Simulation summary

formula; symmetry; system; lab value; theory; remark; result
WMoSe2S2; P3m1; 2 + 2 superlattice; -; PBE+D3(BJ); -; "mass density 7.503 g/cm³; nearest-neighbor distance averaged over all atoms 2.448 angstrom; a 3.212 angstrom; lattice parameter c 12.43 angstrom; average distance from Se to its 3 nearest neighbors 2.525 angstrom; average distance from S to its 3 nearest neighbors 2.409 angstrom"
ordered Mo0.5W0.5SSe0.75Te0.25; Pm; 1 + 1 superlattice; -; r2SCAN+D3(BJ); -; m_h* (harmonic average over directions) 0.846 m₀
lead selenide; -; freestanding sheet, two layers, parallel, Pb over Se; -; DFT (LDA); doubtful; EA 5.7 eV
SnSeTe; -; freestanding sheet; -; r2SCAN+D3(BJ); doubtful; work function 5.5 eV
WSeTe; P-6m2; -; -; DFT-r2SCAN; doubtful: it includes the strain energy of another functional's geometry; heat of formation -0.3 eV atom⁻¹
cobalt(II) bromide; -; freestanding sheet, two layers, parallel, Br over Br; -; HSEsol; -; net spin moment 1.0 Bohr magnetons per atom
LaCuSn; P63/mmc; -; -; DFT-r2SCAN; -; theoretical bandgap energy 0.0 eV
SnSSe; -; freestanding sheet, two layers, turned 180°, S over S; -; r2SCAN+D3(BJ); -; theoretical bandgap energy 1.0 eV
TaVC; P3m1; -; -; SevenNet-0 (machine-learned potential); -; atomic volume 13 Å³ per atom
In6As4SbP; P3m1; 2 + 2 superlattice; -; DFT-PBEsol; -; atomic volume 29 Å³ per atom
MoSeTe; -; sheet, two layers, turned 180°, Te over Se; -; DFT-r2SCAN; doubtful; E_vac − E_VBM 5.7 eV
2H delafossite copper aluminum oxide; -; -; -; DFT-PBEsol; -; theoretical bandgap energy 1.9 eV
platinum diselenide; -; freestanding sheet; -; PBE+D3(BJ); -; "a 3.706 angstrom; nearest-neighbor distance averaged over all atoms 2.517 angstrom; thickness excluding van der Waals radii 2.650 angstrom"
YBiSc2O6; P-3m1; 1 + 1 superlattice; -; DFT-PBE; -; heat of formation -2.9 eV atom⁻¹
TiGaAl2Sb2As2; Pmm2; 4 + 4 superlattice; -; DFT-PBE; -; "mass density 4.317 g/cm³; nearest-neighbor distance averaged over all atoms 2.589 angstrom; a 4.219 angstrom; cell length b 4.220 angstrom; lattice parameter c 24.41 angstrom; average distance from Sb to its 4 nearest neighbors 2.682 angstrom"
Al2Ga2N2PAs; Pm; 3 + 3 superlattice; -; MACE-MPA-0 (machine-learned potential); -; atomic volume 16 Å³ per atom
Ba2CuO2Br; R-3m; -; a = 4.281, c = 29.417 Å; DFT (LDA); -; "a 4.236 angstrom; lattice parameter c 28.52 angstrom; mass density 5.060 g/cm³; nearest-neighbor distance averaged over all atoms 2.290 angstrom; average distance from Ba to its 3 nearest neighbors 2.537 angstrom"
gallium selenide; -; freestanding sheet, two layers, parallel, Se over Se; -; DFT (LDA); -; theoretical lowest direct bandgap 1.541 eV
titanium diselenide; -; freestanding sheet; -; PBE+D3(BJ); -; N(E) within ~0.2 eV of E_F 0.307 states/eV per atom
ordered In0.5Ga0.5P0.5As0.5; P-4m2; 2 + 2 superlattice; -; DFT-PBEsol; -; theoretical bandgap energy 0.4 eV
ordered MgCu2Sn0.5Si0.5; P-3m1; 2 + 2 superlattice; -; DFT-PBE; -; N(E) within ~0.4 eV of E_F 0.233 states/eV per atom
Bi2Se3; -; sheet, two layers, parallel, Se over Bi; -; DFT-HSE06; -; theoretical lowest direct bandgap 1.095 eV
Cd2MnNiO4; P3m1; 1 + 1 superlattice; -; DFT (LDA); not the ground state; heat of formation -1.0 eV atom⁻¹
TiTaSi4; F222; -; -; DFT-PBE; -; theoretical bandgap energy 0.0 eV